1. HfNb3Ge4Sb3Te (P4mm): r2SCAN calculated density 8.72 g/cm3, formation energy ΔE_cp relative to the most competing phases 40 meV atom⁻¹, atomization energy per atom 4.69 eV atom⁻¹, density of states at the Fermi level 0.32 per eV per atom
2. MgMo3B8 (Fmmm): r2SCAN calculated density 6.32 g/cm3, atomization energy per atom 6.01 eV atom⁻¹, density of states at the Fermi level 0.347 per eV per atom
3. 2H-MoTe2 (P63/mmc): r2SCAN+rVV10 calculated density 7.57 g/cm3, formation energy ΔE_cp relative to the most competing phases -79 meV atom⁻¹, atomization energy per atom 3.98 eV atom⁻¹; vs observed: density = 7.7 g/cm³ (hexagonal, 298 K), cohesive energy = 4.05 eV per atom (heats of formation)
4. Lu4Al2C5 (P2/m): r2SCAN calculated density 8.60 g/cm3, formation energy ΔE_cp relative to the most competing phases 21 meV atom⁻¹, atomization energy per atom 6.19 eV atom⁻¹, density of states at the Fermi level 0.12 per eV per atom
5. CaPd3O7 (R-3): r2SCAN+rVV10 calculated density 5.53 g/cm3, formation energy ΔE_cp relative to the most competing phases 91 meV atom⁻¹, atomization energy per atom 4.24 eV atom⁻¹
6. MgHfO3 (R-3): r2SCAN calculated density 7.27 g/cm3, formation energy ΔE_cp relative to the most competing phases 56 meV atom⁻¹, atomization energy per atom 6.73 eV atom⁻¹
7. Y5Ir2O12 (C2/m): r2SCAN calculated density 6.74 g/cm3, formation energy ΔE_cp relative to the most competing phases 9 meV atom⁻¹, atomization energy per atom 6.50 eV atom⁻¹
8. Sc4Zr9S24 (P-3m1): r2SCAN+rVV10 calculated density 3.51 g/cm3, formation energy ΔE_cp relative to the most competing phases 32 meV atom⁻¹, atomization energy per atom 5.78 eV atom⁻¹